PBEsol gives HfCs2I6 (No. 225) (+2% biaxial strain in the (110) plane) an elastic strain energy of 2.212 meV per atom and a mean in-plane stress (negative in compression) of 0.396 GPa.